{"compound": "TiTa5Ge3", "space_group": "R3", "system": "+1.6% equibiaxial strain in (0001)", "method": "PBEsol", "density of states within about 0.2 eV of the Fermi energy [states/eV per atom]": 0.464, "strain energy per atom [meV per atom]": 4.357, "⟨σ∥⟩ (tension positive) [GPa]": 2.470}
{"compound": "CrV3", "space_group": "P4/nmm", "method": "r²SCAN", "lowest zone-centre optic mode frequency (negative when imaginary) [1/cm]": 55.24}
{"compound": "Ba2CuPd3Zn4", "space_group": "C222", "method": "r²SCAN", "unit-cell parameter a [Å]": 6.601, "b-axis lattice constant [Å]": 10.13, "c lattice constant [Å]": 6.240, "density [g/cc]": 7.313, "mean NN distance [Å]": 2.705, "shortest center-to-vertex distance in the Pd coordination polyhedron [Å]": 2.543}
{"compound": "4H-Ge", "space_group": "P6_3/mmc", "system": "[0001], [11-20] shear strain component = +4.5%", "method": "Tersoff (force field)", "strain energy per atom [meV per atom]": 7.596, "τ [GPa]": 2.367}
{"compound": "CrMoN2", "space_group": "Cm", "method": "HSE06", "magnetization M [Bohr magnetons per atom]": 0.00}
{"compound": "LiZnBN2", "space_group": "I-4m2", "method": "PET-OMAD-S (machine-learned potential)", "elastic constant C44 [GPa]": 11.77, "ν (Hill average)": 0.374, "polycrystalline longitudinal sound velocity [km/s]": 6.491, "vt (polycrystal) [km/s]": 2.916, "Debye temperature ΘD from the average sound velocity [K]": 428.2}
{"compound": "ordered CaIn0.8Al0.2", "space_group": "P4/mmm", "method": "r2SCAN+SOC", "average volume per atom [Å3/atom]": 27.8}
{"compound": "SrSn3Ti4O12", "space_group": "Amm2", "system": "pressure: 8 GPa", "method": "PBEsol", "average volume per atom [Å3/atom]": 11.6}
{"compound": "InLaS2", "space_group": "R-3m", "method": "HSE06", "calculated energy band gap [eV]": 0.00}
{"compound": "Pt2CoNiAl6", "space_group": "Pm", "system": "+4.5% equibiaxial strain in (001)", "method": "r²SCAN", "average volume per atom [Å3/atom]": 15.6}
{"compound": "ScGe2BiTe5", "space_group": "P3m1", "system": "-2% equibiaxial strain in (0001)", "method": "B1WC", "calculated energy band gap [eV]": 1.05}
{"compound": "Sr3TiAl2O9", "space_group": "P-3m1", "method": "PBEsol", "average volume per atom [Å3/atom]": 11.2}